First-principles data

| formula | case | theory | remark | O 1s binding energy shift with respect to the corresponding site in the pristine bulk [eV] | O 1s XPS chemical shift vs. the mean of all oxygen sites in the defect-free crystal [eV] | initial-state O 1s binding-energy shift with respect to the corresponding site in the pristine crystal [eV] | final-state contribution to the O 1s core-level shift relative to the same site in the perfect crystal [eV] |
|---|---|---|---|---|---|---|---|
| A-type lanthanum sesquioxide | H interstitial defect next to Zr at the La position, charge +2, on the O site with 4 La at 2.37 to 2.45 Å, atom: O with 1 H at 0.99 Å, 5 La at 2.54 to 2.96 Å and 2 O at 2.64 to 2.88 Å, 1.0 Å from the defect | r²SCAN ΔSCF | such values missed their lab check | 2.43 | 2.16 | 1.49 | 0.94 |